First-principles data

- monoclinic Fe2PtCl8 (space group C2/m, #12): r2SCAN+U+rVV10 calculated min. direct gap 1.79 eV